A neutral Ga vacancy in Hf6CuGa2 (space group P-62m) (27-atom cell, from the pure elements) was studied in MACE-MPA-0 (machine-learned potential), where its ΔE$_{f}$ equals 2.78 eV.
Within PET-OMat-S (machine-learned potential), a neutral P vacancy (V$_\text{P}$) (5-fold site) in P$_{3}$Pd$_{7}$ScSr$_{2}$ (space group I$\bar{4}$m2, #119) (relative to the pure elements, supercell of 26 atoms) is found to have a ΔE$_{f}$ of 2.10 eV.
A neutral Al vacancy (V$_\text{Al}$) in Al$_{2}$CuTa (space group P4/mmm, #123) (relative to the pure elements, supercell of 32 atoms) was studied in LDA (remark: doubtful: it includes the strain energy of another functional's geometry), where its ΔE$_{f}$ equals 2.63 eV.
Within LDA, a neutral Sb vacancy (V$_\text{Sb}$) (site 2 of 3) in As$_{4}$Ga$_{8}$PSb$_{3}$ (space group R3m, #160) (relative to the pure elements, supercell of 48 atoms) (remark: doubtful: it includes the strain energy of another functional's geometry) is found to have a ΔE$_{f}$ of 2.54 eV.
A neutral native Ba interstitial (Ba$_\text{i}$) in Ba$_{4}$Pd$_{3}$ (space group I$\bar{4}$3d, #220) (barium-rich, 28 atoms/cell) was studied in PBEsol, where its ΔE$_{f}$ equals 1.57 eV.
Within HSE06, a neutral Ga-on-Al antisite (9-fold site) in Ca2GaAl2 (space group C2/m) (30-atom cell, from the pure elements) (remark: doubtful: it includes the strain energy of another functional's geometry) is found to have a ΔE$_{f}$ of -0.51 eV.
Within r2SCAN, neutral interstitial F (F$_\text{i}$) in Mo$_{3}$Te$_{8}$Ti (space group Pmm2, #25) (relative to the pure elements, supercell of 24 atoms) (remark: doubtful: it includes the strain energy of another functional's geometry) is found to have a ΔE$_{f}$ of -2.12 eV.
Within HSE06, a neutral Mn vacancy (V$_\text{Mn}$) in MnPPt$_{5}$ (space group P4/mmm, #123) (relative to the pure elements, supercell of 28 atoms) (remark: doubtful: it includes the strain energy of another functional's geometry) is found to have a ΔE$_{f}$ of 3.72 eV.
Within PBEsol, neutral antisite Mg on the Zn sublattice (Mg$_\text{Zn}$) (site 1 of 4) in HgMgS$_{6}$Zn$_{4}$ (space group P3m1, #156) (relative to the pure elements, supercell of 36 atoms) is found to have a ΔE$_{f}$ of -1.20 eV.
Within MS-PBEl, a neutral Sn vacancy (V$_\text{Sn}$) in thallium tin trichloride (space group R$\bar{3}$, #148) (relative to the pure elements, supercell of 30 atoms) (remark: doubtful: it includes the strain energy of another functional's geometry) is found to have a ΔE$_{f}$ of 0.54 eV.
Within SevenNet-0 (machine-learned potential), a neutral N interstitial in La2RhSi3 (space group P6/mmm) (24-atom cell, from the pure elements) is found to have a ΔE$_{f}$ of -0.49 eV.
Neutral antisite Si on the Ni sublattice (Si$_\text{Ni}$) (site 1 of 3) in AlCa$_{2}$Ni$_{4}$Si$_{3}$ (space group P$\bar{4}$m2, #115) (relative to the pure elements, supercell of 30 atoms) was studied in LDA (remark: doubtful: it includes the strain energy of another functional's geometry), where its ΔE$_{f}$ equals 0.31 eV.